FeAgGa (P4/nmm)
functional: r²SCAN
reflectance at a wavelength of 450 nm: 48 %
reflectance at a wavelength of 550 nm: 49 %
reflectance at a wavelength of 633 nm: 53 %
reflectance at a wavelength of 650 nm: 52 %

HfRhIrZn (F-43m)
functional: r²SCAN
reflectance at a wavelength of 450 nm: 44 %
reflectance at a wavelength of 550 nm: 42 %
reflectance at a wavelength of 633 nm: 59 %
reflectance at a wavelength of 650 nm: 60 %

Sr2NiPtAl4 (Amm2)
functional: r²SCAN
reflectance at a wavelength of 450 nm: 40 %
reflectance at a wavelength of 550 nm: 43 %
reflectance at a wavelength of 633 nm: 53 %
reflectance at a wavelength of 650 nm: 55 %

HoPt3 (Pm-3m)
functional: r²SCAN
reflectance at a wavelength of 450 nm: 66 %
reflectance at a wavelength of 550 nm: 57 %
reflectance at a wavelength of 633 nm: 46 %
reflectance at a wavelength of 650 nm: 45 %

Mg5Au6Al (Immm)
functional: r²SCAN
reflectance at a wavelength of 450 nm: 86 %
reflectance at a wavelength of 550 nm: 86 %
reflectance at a wavelength of 633 nm: 85 %
reflectance at a wavelength of 650 nm: 84 %

LaIn2Bi2 (Cmcm)
functional: r2SCAN+rVV10
reflectance at a wavelength of 450 nm: 66 %
reflectance at a wavelength of 550 nm: 68 %
reflectance at a wavelength of 633 nm: 69 %
reflectance at a wavelength of 650 nm: 71 %

cubic ScNiRhZn (F-43m)
functional: r²SCAN
reflectance at a wavelength of 450 nm: 42 %
reflectance at a wavelength of 550 nm: 53 %
reflectance at a wavelength of 633 nm: 53 %
reflectance at a wavelength of 650 nm: 55 %

tetragonal YPd3Ga4 (P4/mmm)
functional: r²SCAN
reflectance at a wavelength of 450 nm: 51 %
reflectance at a wavelength of 550 nm: 63 %
reflectance at a wavelength of 633 nm: 70 %
reflectance at a wavelength of 650 nm: 73 %

tetragonal Ho5Au2Bi (I4/mcm)
functional: r²SCAN
reflectance at a wavelength of 450 nm: 39 %
reflectance at a wavelength of 550 nm: 45 %
reflectance at a wavelength of 633 nm: 51 %
reflectance at a wavelength of 650 nm: 52 %

Pd7AuP2 (I4/mmm)
functional: r²SCAN
reflectance at a wavelength of 450 nm: 50 %
reflectance at a wavelength of 550 nm: 47 %
reflectance at a wavelength of 633 nm: 55 %
reflectance at a wavelength of 650 nm: 56 %

hexagonal Zr6InBi2 (P-62m)
functional: r²SCAN
reflectance at a wavelength of 450 nm: 47 %
reflectance at a wavelength of 550 nm: 42 %
reflectance at a wavelength of 633 nm: 59 %
reflectance at a wavelength of 650 nm: 60 %

orthorhombic Nd3Ni2Sn7 (Cmmm)
functional: r²SCAN
reflectance at a wavelength of 450 nm: 55 %
reflectance at a wavelength of 550 nm: 56 %
reflectance at a wavelength of 633 nm: 59 %
reflectance at a wavelength of 650 nm: 60 %

Ca2Pt2Si (C2/c)
functional: r²SCAN
reflectance at a wavelength of 450 nm: 48 %
reflectance at a wavelength of 550 nm: 50 %
reflectance at a wavelength of 633 nm: 53 %
reflectance at a wavelength of 650 nm: 53 %

orthorhombic YW3B4 (Pmm2)
functional: r²SCAN
reflectance at a wavelength of 450 nm: 50 %
reflectance at a wavelength of 550 nm: 56 %
reflectance at a wavelength of 633 nm: 56 %
reflectance at a wavelength of 650 nm: 55 %

tetragonal Mg2Rh5CuSi2 (P4/mbm)
functional: r²SCAN
reflectance at a wavelength of 450 nm: 46 %
reflectance at a wavelength of 550 nm: 49 %
reflectance at a wavelength of 633 nm: 52 %
reflectance at a wavelength of 650 nm: 54 %

monoclinic LaC (C2/m)
functional: r²SCAN
reflectance at a wavelength of 450 nm: 42 %
reflectance at a wavelength of 550 nm: 44 %
reflectance at a wavelength of 633 nm: 44 %
reflectance at a wavelength of 650 nm: 46 %